First-principles data

Crystal  Symmetry  System  Functional  Double donor level (2+/+) above E_v [eV]  Double donor level (2+/+) below E_c [eV]  Donor level (+/0) above E_v [eV]  Donor level (+/0) below E_c [eV]
ordered CaSe₀.₂S₀.₈  No. 12  Mn replacing Ca, crystallographic site 4i, (x, y, z) = (0.4, 0, 0.6)  r2SCAN with HSE06 band edges  0.10  3.13  0.59  2.64